DFT results

1. Mg$_2$SiO$_4$ in I4/mmm, tetragonal: r2SCAN E$_f$ -2.69 eV per atom; vs measured: Mg2SiO4 (Pnma): formation enthalpy -2174 kJ/mol, or -3.2189 eV/atom (298 K)
2. Mn$_3$O$_5$ in P-1, triclinic: r2SCAN+U E$_f$ -1.91 eV per atom
3. InScN in P-3m1, trigonal: r2SCAN E$_f$ -1.09 eV per atom
4. Mg$_8$GeSi$_3$O$_{16}$ in Pm, monoclinic: r2SCAN E$_f$ -2.94 eV per atom
5. cubic NbBaO$_3$: r2SCAN E$_f$ -3.12 eV per atom
6. AlGaCuPN$_4$ in Pc, monoclinic: r2SCAN E$_f$ -0.74 eV per atom
7. V$_3$Se$_5$ in C2/m, monoclinic: r2SCAN+rVV10 E$_f$ -0.90 eV per atom
8. Sc3Co3Ga2Sn in P-62m: r2SCAN E$_f$ -0.41 eV per atom